cubic Co17P8 (Fm-3m); DFT (r2SCAN); crystal density: 7.56 g/cm^3; E_hull (compound itself excluded from the hull): 69 meV/atom; cohesive energy: 4.67 eV/atom; total DOS at the Fermi energy: 0.29 per eV per atom